First-principles data

Q: What does GGA-PBEsol give for Ga_Hg in EuHgSnS4 (Ama2, #40) (1 in 4)?
A: The unit-cell edge length a is 10.11 angstrom, the cell parameter along the b axis is 10.15 angstrom, the length of lattice vector c is 6.553 angstrom, the average distance from the dopant site to its 4 nearest neighbors is 2.335 angstrom and the change in cell volume per atom is -0.707 %.

Q: What does r²SCAN give for In_Ga (site 3 of 4) in Ga4Al3P2As5 (R3m, #160) (1 in 12)?
A: The unit-cell edge length a is 3.984 angstrom, the length of lattice vector c is 68.30 angstrom, the average distance from the dopant site to its 4 nearest neighbors is 2.586 angstrom and the change in cell volume per atom is 1.149 %.

Q: What does r²SCAN give for Na_Rb in RbKAgP (Amm2, #38) (1 in 8)?
A: The unit-cell edge length a is 5.986 angstrom, the cell parameter along the b axis is 10.01 angstrom, the length of lattice vector c is 7.813 angstrom, the average distance from the dopant site to its 15 nearest neighbors is 3.653 angstrom and the change in cell volume per atom is -1.799 %.

Q: What does GGA-PBEsol give for a (101) film of BaCo2Si2 (about 11 Å thick (on the ordered crystal's own axes))?
A: The unit-cell edge length a is 3.877 angstrom, the cell parameter along the b axis is 12.55 angstrom, the average nearest-neighbor distance ⟨dNN⟩ is 2.360 angstrom and the out-of-plane distance between the outermost atoms is 10.08 angstrom.

Task: estimate the r²SCAN result for Ta3NbW4 (Pmmm).
Answer: unit-cell edge length a 3.225 angstrom, cell parameter along the b axis 4.565 angstrom and length of lattice vector c 9.127 angstrom

Q: What does r²SCAN give for ZrTi2NiSi4 (Pm, #6)?
A: The unit-cell edge length a is 5.102 angstrom, the cell parameter along the b axis is 3.688 angstrom, the length of lattice vector c is 6.315 angstrom and the β (conventional cell) is 96.39 °.

Task: estimate the r²SCAN result for Bi2Sb2Te3 (R-3m, #166).
Answer: unit-cell edge length a 4.392 angstrom and length of lattice vector c 43.26 angstrom

Q: What does HSE give for CaLa2O4 (Fd-3m, #227)?
A: The unit-cell edge length a is 10.13 angstrom.